Crystal  Symmetry  System  Theory  Result
monoclinic SnGe  Cm  -  DFT (LDA)  near-Fermi-level density of states (DOS, window half-width ≈ 0.4 eV) 0.112 states/eV per atom
Co5Al  P-62m  -  DFT-r2SCAN  near-Fermi-level density of states (DOS, window half-width ≈ 0.4 eV) 0.839 states/eV per atom; spin polarization P close to the Fermi level -62.96 %; largest single-site spin moment (m_max) 1.792 μ_B
orthorhombic Au8Ag3In2  Cmmm  -  SG4  near-Fermi-level density of states (DOS, window half-width ≈ 0.4 eV) 0.310 states/eV per atom
Y2Pd4Ga3Ge  P-4m2  -  DFT-PBEsol  near-Fermi-level density of states (DOS, window half-width ≈ 0.4 eV) 0.497 states/eV per atom
monoclinic Pd3NiSn6  P2_1/c  neutral tin interstitial, 40-atom host supercell  HISS  near-Fermi-level density of states (DOS, window half-width ≈ 0.4 eV) 0.304 states/eV per atom
tetragonal Sr2Pd4CuSi3  P-4m2  neutral copper antisite on the silicon site (5-fold site), 30-atom host supercell  DFT-PBEsol  near-Fermi-level density of states (DOS, window half-width ≈ 0.4 eV) 0.494 states/eV per atom
Co5CuAl6  Cmmm  -  BLYP  near-Fermi-level density of states (DOS, window half-width ≈ 0.4 eV) 0.554 states/eV per atom; largest single-site spin moment (m_max) 0.004 μ_B
trigonal TaPtS2Se2  P3m1  neutral platinum antisite on the tantalum site, 24-atom host supercell  DFT-HSE06  near-Fermi-level density of states (DOS, window half-width ≈ 0.4 eV) 0.239 states/eV per atom